surface-hydroxylated bixbyite-structured In2O3(111) bearing 3.4 bridge-bonded OH per nm², surface In atom (bonded to 5 O, and to Br of the adsorbate; 1.6 Å below the adsorbate-free surface's top heavy atom) beside reacted HBr (split into Br (on In) and H (on O)), coverage 0.56 per nm² / HSE06 ΔSCF on r2SCAN+rVV10 geometries (remark: its lab check passed, but had no case like this; its calibration, in a metal, may not carry over; other products may be lower) / BE(In 3d5/2) relative to E_vac of the surface prior to adsorption (single-line experimental calibration) 448.89 eV
InP(110) (clean surface), surface In atom (bonded to 3 P, and to N of the adsorbate; 0.4 Å below the adsorbate-free surface's top heavy atom; one of 2 alike) beside intact adsorbed Hf(NMe2)4, coverage 0.68 per nm² / HSE06 ΔSCF on r2SCAN+rVV10 geometries (remark: its lab check passed, but had no case like this; its calibration, in a metal, may not carry over) / BE(In 3d5/2) relative to E_vac of the surface prior to adsorption (single-line experimental calibration) 449.13 eV
amorphous InGaZnO4 with 6.9 OH groups/nm², In atom (bonded to 3 C, and to O of the surface) of intact adsorbed (3-dimethylaminopropyl)dimethylindium, coverage 0.86 per nm² / HSE06 ΔSCF on r2SCAN+rVV10 geometries (remark: its lab check passed, but had no case like this; one small patch, and a learned potential made the glass; the surface is metastable, as it has a lower form; partly dissociated, with a bond stretched by over 18%; its calibration, in a metal, may not carry over; a bond of the surface opens) / BE(In 3d5/2) relative to E_vac of the surface prior to adsorption (single-line experimental calibration) 448.58 eV
hydroxylated hexagonal La2O3(0001), with 10.0 OH per nm², In atom (in C2H6In; bonded to 2 C, and to 2 O of the surface) of the adsorbed product of the step O-H* + InMe3 → O-InMe2* + CH4, coverage 0.83 per nm² / HSE06 ΔSCF on r2SCAN+rVV10 geometries (remark: its lab check passed, but had no case like this; one of several forms of this termination; the surface is metastable, as it has a lower form; its calibration, in a metal, may not carry over; the product may have lower forms; a little less sure, as it converged slowly) / BE(In 3d5/2) relative to E_vac of the surface prior to adsorption (single-line experimental calibration) 448.21 eV
hydroxylated (-111) facet of m-HfO2 bearing 2.3 terminal and 2.3 bridging OH groups plus 2.3 adsorbed H2O per nm², In atom (in C2H6In; bonded to 2 C, and to 2 O of the surface) of the adsorbed product of the step O-H* + InMe3 → O-InMe2* + CH4, coverage 0.76 per nm² / PBEsol ΔSCF on r2SCAN+rVV10 geometries (remark: its lab check passed, but had no case like this; its calibration, in a metal, may not carry over; the product may have lower forms) / BE(In 3d5/2) relative to E_vac of the surface prior to adsorption (single-line experimental calibration) 449.38 eV
hydroxylated α-Al2O3(0001), with 15.3 bridging OH per nm², In atom (in CH3In; bonded to C, and to 3 O of the surface) of the adsorbed product of the step O-H* + O-InMe2* → (O)2InMe* + CH4 (earlier: InMe3 binds at O-H and loses Me as CH4), coverage 0.73 per nm² / r2SCAN ΔSCF on r2SCAN+rVV10 geometries (remark: its lab check passed, but had no case like this; its calibration, in a metal, may not carry over; the product may have lower forms) / BE(In 3d5/2) relative to E_vac of the surface prior to adsorption (single-line experimental calibration) 448.58 eV